Computed values

PBE0@PBE predicts that Sn₃N₄ (I4̄3d, no. 220) has a theoretical band gap of 1.06 eV. As measured, Sn3N4 (γ, spinel, Fd-3m) has a band gap of 1.55 eV. HSE06 predicts that a two-dimensional structure of Sn₂BiNbO₆ (+3.2% in-plane biaxial strain) has a theoretical band gap of 3.59 eV. r²SCAN predicts that LuZrNO₂ (Pmma, no. 51) has a theoretical band gap of 1.44 eV. r²SCAN predicts that CdCr₂S₄ thiospinel (FM ordering) has a theoretical band gap of 1.32 eV. When CdCr2S4 (spinel, Fd-3m) is measured, the optical gap is 1.57 eV (absorption edge). GW (G₀W₀@PBE) predicts that Sn₃PtS₆Se₂ (Cm, no. 8) (at 2 GPa) has a theoretical band gap of 1.27 eV. PBEsol predicts that CrNbAs2Cl2 (P2/m) has a theoretical band gap of 0.00 eV. PBEsol predicts that IrAl₂ (P4/mmm, no. 123) (+1% (001) biaxial strain) has a theoretical band gap of 0.00 eV. HSEsol predicts that a two-dimensional structure of InGaSe₂ has a theoretical band gap of 2.12 eV. PBE0@PBE predicts that Tl₂InGaF₆ (Fm3̄m, no. 225) has a theoretical band gap of 3.52 eV. PBEsol predicts that NaSr₂O₆Cl (Fm3̄m, no. 225) has a theoretical band gap of 1.12 eV. revTPSS gives Ti₃Al₅ (P4/mmm, no. 123) (constrained to the Mo₃Al₅ lattice) a theoretical band gap of 0.00 eV. PBEsol predicts that Ta3CN2 (Imm2) (+3% biaxial strain in the (001) plane) has a theoretical band gap of 0.00 eV. LDA predicts that In₂TeS (P2₁/m, no. 11) has a theoretical band gap of 0.25 eV. HSEsol predicts that a sheet of ZrSnSSe3 (remark: doubtful: the gap is so narrow that the bands may be crossed or inverted) has a theoretical band gap of 0.14 eV. PBE gives Zr₅Al₂C₃ (R3̄m, no. 166) (-2.4% strain along [0001], no Poisson relaxation) a theoretical band gap of 0.00 eV. HSE06 predicts that NaLi₂CuTiSe₄ (P4̄2m, no. 111) (at 4 GPa) has a theoretical band gap of 2.55 eV.